Calculated properties

With PBEsol on HSE06 geometries, we obtain for Au on Si's site next to interstitial F in diamond cubic Si (Fd-3m) (charge -1, spin 1/2, about Cs symmetry, nucleus: Au with 3 Si at 2.34 to 2.43 Å and 1 F at 2.47 Å, part of the defect, 2.43 Å from the atom with the most spin) (remark: transition-metal guests' couplings missed their lab check; a mean over unlike nuclei or directions; sensitive to the k-mesh; the orbital term is left out, and may be large) an isotropic part of the ¹⁹⁷Au hyperfine tensor of -9.05 MHz and a dipolar part T of the ¹⁹⁷Au hyperfine coupling (A∥ = a_iso + 2T) of 12.6 MHz.